We ran PET-OMat-S (machine-learned potential) on In3Ga5N8 (P3m1) and found that its second-order elastic constant C44 is 65.66 GPa, its ν_VRH is 0.268, its empirically estimated Vickers hardness is 11.86 GPa, its aggregate compressional wave velocity V_P is 6.295 km s⁻¹, its S-wave velocity of the polycrystalline material is 3.542 km s⁻¹ and its Θ_D (elastic) is 494.6 K.

We ran DFT-LDA on RbCsSc2Te4 (P-6m2) and found that its second-order elastic constant C13 is 23.53 GPa, its second-order elastic constant C33 is 69.36 GPa, its second-order elastic constant C44 is 24.51 GPa, its ν_VRH is 0.257, its aggregate compressional wave velocity V_P is 3.526 km s⁻¹ and its S-wave velocity of the polycrystalline material is 2.016 km s⁻¹.